Simulation summary

Calculations on Ca12Al14O33 (I-4) with PBE0 (remark: without LO-TO splitting) yield a highest Γ-point phonon frequency of 933 cm⁻¹.